Within r2SCAN+D4, HfSiTe (P4/nmm) is found to have an ionisation energy of a free-standing layer of 4.77 eV, a vacuum level offset ΔE_vac between the two sides of an isolated layer of 0.00 eV, a calculated Eg(monolayer) − Eg(bulk) of 0.00 eV, a net sheet magnetisation of a free-standing layer of 0 μB per nm² and an E_exfol of 20.2 meV/Å². ClCs2 (P-3m1, trigonal) was studied in vdW-DF3-opt2, where its ionisation energy of a free-standing layer equals 2.53 eV, its vacuum level offset ΔE_vac between the two sides of an isolated layer equals 0.00 eV, its calculated Eg(monolayer) − Eg(bulk) equals 0.00 eV, its net sheet magnetisation of a free-standing layer equals 0 μB per nm² and its E_exfol equals 16.1 meV/Å².